Calculated properties

## Ga<sub>4</sub>InP<sub>5</sub> (11-20) surface in R3m, No. 160, 5.9 Å thick film
LDA results
remark: doubtful: it includes the strain energy of another functional's geometry
γ<sub>surf</sub>: 0.98 J/m^2

## Co<sub>9</sub>MoTa<sub>2</sub> (0001) surface in R-3m, No. 166, 18.4 Å thick film
SevenNet-l3i5 (machine-learned potential) results
γ<sub>surf</sub>: 2.16 J/m^2